| Compound | Symmetry | Method | net magnetic moment μ [Bohr magnetons per atom] |
|---|---|---|---|
| Ba8O(O2)7 | C2/m | hybrid DFT (HSE06) | 0.0 |
| KGaTe2 | C2/c | r²SCAN+rVV10 | 0.0 |